DFT results

Q: What does r²SCAN+U and HSE06 give for Ta2Co4O9 (space group P-3c1)?
A: The highest polar LO phonon frequency is 783 1/cm.